DFT results

Crystal & Space group & Case & Functional & Remark & Substitution energy [eV] \\
\hline
WNbSi$_4$ & C2/m & tantalum on the niobium site, sublattice concentration 1/6 & MACE-MPA-0 (machine-learned potential) & - & 0.20 \\
GeSb$_2$SeTe$_3$ & - & bromine on the selenium site in a sheet, sublattice concentration 1/4 & PET-MAD-S 1.6 (machine-learned potential) & - & -0.68 \\
B2 ScCu & Pm-3m & Ta substituting for Sc, 1 in 16 & MACE-MPA-0 (machine-learned potential) & - & 1.20 \\
GeSiO4 & C2221 & N substituting for O (site 1 of 2), 1 in 16 & SevenNet-l3i5 (machine-learned potential) & - & 4.99 \\
ordered Zr$_{0.25}$Ti$_{0.75}$N & Pm$\bar{3}$m & molybdenum on the zirconium site, sublattice concentration 1/4 & DFT-PBEsol & - & 2.48 \\
CdCuGe & Ima2 & arsenic on the germanium site, sublattice concentration 1/8 & SevenNet-l3i5 (machine-learned potential) & - & -0.10 \\
K$_3$BaSe$_2$Cl & P4/mmm & iodine on the chlorine site, sublattice concentration 1/4 & DFT (LDA) & doubtful: it includes the strain energy of another functional's geometry & 0.97 \\
NaPt$_2$Se$_3$ & P6$_3$mc & antimony on the selenium site (site 2 of 2), sublattice concentration 1/12 & vdW-DF & doubtful: it includes the strain energy of another functional's geometry & 1.08 \\
ZrCuSi$_2$ & P4/nmm & aluminum on the silicon site (8-fold site), sublattice concentration 1/16 & DFT-r2SCAN & - & 0.44 \\
gallium monoselenide & - & germanium on the gallium site in a sheet, sublattice concentration 1/18 & MACE-MPA-0 (machine-learned potential) & - & 1.05 \\
TiTaAlC & P$\bar{3}$m1 & silicon on the aluminum site, sublattice concentration 1/8 & PET-MAD-S 1.6 (machine-learned potential) & - & -0.06 \\
alpha-trimagnesium diantimonide & - & lithium on the magnesium site (7-fold site), sublattice concentration 1/27 & PET-OMAD-S+D3(BJ) (machine-learned potential) & - & 0.01 \\